Within r2SCAN+U, CuMn7(PO4)12 (P1) is found to have a Cu 3d partial density of states at the Fermi level per eV per Cu atom of 0.089, a Mn 3d partial density of states at the Fermi level per eV per Mn atom of 0.087, a P 3p partial density of states at the Fermi level per eV per P atom of 0.003 and an O 2p partial density of states at the Fermi level per eV per O atom of 0.39.
TaVGe (P4/nmm) was studied in DFT-r2SCAN, where its Ta 5d partial density of states at the Fermi level per eV per Ta atom equals 0.66, its V 3d partial density of states at the Fermi level per eV per V atom equals 0.55, its Ge 4s partial density of states at the Fermi level per eV per Ge atom equals 0.010 and its Ge 4p partial density of states at the Fermi level per eV per Ge atom equals 0.11.
NiCu6Au12 (R-3) was studied in DFT-r2SCAN, where its Ni 3d partial density of states at the Fermi level per eV per Ni atom equals 1.28, its Cu 3d partial density of states at the Fermi level per eV per Cu atom equals 0.093 and its Au 5d partial density of states at the Fermi level per eV per Au atom equals 0.090.
YSc5Pd6 (Cmmm) was studied in DFT-r2SCAN, where its Y 4d partial density of states at the Fermi level per eV per Y atom equals 0.63, its Sc 3d partial density of states at the Fermi level per eV per Sc atom equals 0.70 and its Pd 4d partial density of states at the Fermi level per eV per Pd atom equals 0.18.
Within DFT-r2SCAN, InCr4S8 (F-43m) is found to have an In 5s partial density of states at the Fermi level per eV per In atom of 0.002, an In 5p partial density of states at the Fermi level per eV per In atom of 0.010, a Cr 3d partial density of states at the Fermi level per eV per Cr atom of 0.93 and a S 3p partial density of states at the Fermi level per eV per S atom of 0.73.
Cs2BaZn3F12 (R-3m) was studied in DFT-r2SCAN, where its Ba 5d partial density of states at the Fermi level per eV per Ba atom equals 0.008, its Zn 3d partial density of states at the Fermi level per eV per Zn atom equals 0.41 and its F 2p partial density of states at the Fermi level per eV per F atom equals 0.24.
Within DFT-r2SCAN, NiAu6Zn3 (P2_1/m) is found to have a Ni 3d partial density of states at the Fermi level per eV per Ni atom of 1.10, an Au 5d partial density of states at the Fermi level per eV per Au atom of 0.077 and a Zn 3d partial density of states at the Fermi level per eV per Zn atom of 0.005.
BaPd5Al2 (Immm) was studied in DFT-r2SCAN, where its Ba 5d partial density of states at the Fermi level per eV per Ba atom equals 0.36, its Pd 4d partial density of states at the Fermi level per eV per Pd atom equals 0.13 and its Al 3p partial density of states at the Fermi level per eV per Al atom equals 0.32.
Within DFT-r2SCAN, Hf4Ta2C3As3 (C2/c) is found to have a Hf 5d partial density of states at the Fermi level per eV per Hf atom of 0.33, a Ta 5d partial density of states at the Fermi level per eV per Ta atom of 0.45, a C 2p partial density of states at the Fermi level per eV per C atom of 0.062, an As 4s partial density of states at the Fermi level per eV per As atom of 0.011 and an As 4p partial density of states at the Fermi level per eV per As atom of 0.14.
Y6CTe2 (P2_1/c) was studied in r2SCAN+rVV10, where its Y 4d partial density of states at the Fermi level per eV per Y atom equals 0.94, its C 2p partial density of states at the Fermi level per eV per C atom equals 0.19, its Te 5s partial density of states at the Fermi level per eV per Te atom equals 0.007 and its Te 5p partial density of states at the Fermi level per eV per Te atom equals 0.053.
Within DFT-r2SCAN, Sc5ZrN4 (C2/m) is found to have a Sc 3d partial density of states at the Fermi level per eV per Sc atom of 0.46, a Zr 4d partial density of states at the Fermi level per eV per Zr atom of 0.47 and a N 2p partial density of states at the Fermi level per eV per N atom of 0.048.
Zr3GaC2 (P6_3/mmc) was studied in DFT-r2SCAN, where its Zr 4d partial density of states at the Fermi level per eV per Zr atom equals 0.36, its Ga 4s partial density of states at the Fermi level per eV per Ga atom equals 0.025, its Ga 4p partial density of states at the Fermi level per eV per Ga atom equals 0.22 and its C 2p partial density of states at the Fermi level per eV per C atom equals 0.045.